compound	symmetry	case	functional	remark	phonon frequency (below which 50% of the heat is carried) [THz]	phonon mean free path (below which 50% of the heat is carried) [nm]
wurtzite aluminum nitride	#186	P_Al, q = +2, defect density 1×10²⁰ cm⁻³, RTA at 300 K, without phonon-carrier scattering	PBEsol (partly with r2SCAN force constants) + T-matrix and Boltzmann transport	the same calculation in r2SCAN missed its lab check on dopants that give free carriers; the defect's scattering is probably a little low	4.2	390
bixbyite In2O3	Ia-3	B on In's site, C2-symmetric In site, neutral, B relaxed off the site, like an interstitial beside a vacancy, 1e20 defects/cm³, 300 K, relaxation-time approximation	r2SCAN + T-matrix and Boltzmann transport	this method missed its lab check	1.2	170
c-boron arsenide	-	Si_As, q = -1, defect density 1×10²⁰ cm⁻³, RTA at 300 K, without phonon-carrier scattering	PBEsol (partly with r2SCAN force constants) + T-matrix and Boltzmann transport	the same calculation in r2SCAN missed its lab check on dopants that give free carriers	3.7	370
zinc-blende boron phosphide	-	Ni_i, charge state 0, defect concentration 1×10²⁰ cm⁻³, T = 300 K, within the RTA	PBEsol (partly with r2SCAN force constants) + T-matrix and Boltzmann transport	the same calculation in r2SCAN missed its lab check	6.2	140
monoclinic zirconia	-	Sb_Zr, q = +1, defect density 1×10²⁰ cm⁻³, RTA at 300 K, without phonon-carrier scattering	PBEsol (partly with r2SCAN force constants) + T-matrix and Boltzmann transport	the same calculation in r2SCAN missed its lab check on dopants that give free carriers; the defect's scattering is probably a little low; the host's anharmonic force constants fit less well than usual	3.0	17
zinc-blende GaSb	F-43m	Zn on Ga's site, charge -1, no free-carrier scattering, 1e20 defects/cm³, 300 K, relaxation-time approximation	r2SCAN + T-matrix and Boltzmann transport	this method missed its lab check on dopants that give free carriers; the defect's scattering is probably a little low	1.2	570
beta-silicon nitride	#176	In_Si, q = -1, defect density 1×10²⁰ cm⁻³, RTA at 300 K, without phonon-carrier scattering	PBEsol (partly with r2SCAN force constants) + T-matrix and Boltzmann transport	the same calculation in r2SCAN missed its lab check on dopants that give free carriers; the defect's scattering is probably a little low; may not be converged in the phonon mesh; this method makes the pure crystal's conductivity far too high	4.3	46
4H-silicon carbide	#186	B_C, 4H polytype, quasicubic carbon site, -1 charge state, defect density 1 × 10²⁰ cm⁻³, relaxation time approximation at 300 K without phonon-electron scattering	r2SCAN + T-matrix and Boltzmann transport	this method missed its lab check on dopants that give free carriers; the defect's scattering is probably a little low; the change in the bonds probably reaches beyond the atoms calculated	4.7	920